We ran HSE06 on r2SCAN geometries on an O atom (bonded to 3 In and 1 Zn; 2.64 Å from the defect) at an O vacancy holding one H (charge +1; as H on metal; the missing O was bonded to 3 In; nearest metals In at 2.0 Å, In at 2.2 Å, In at 2.3 Å, Ga at 3.2 Å and Zn at 3.6 Å) in underdense amorphous InGaZnO4 of density 4.75 g/cm³ (remark: such values missed their lab check; a learned potential made the glass) and found that its ¹⁷O NMR quadrupolar coupling parameter C_Q is -1.98 MHz.